First-principles data

Calculations on BaHBr2 (P2/m) with N12 yield a mean clamped-ion dielectric constant of 3.279 and a long-wavelength index of refraction (isotropic average) of 1.811.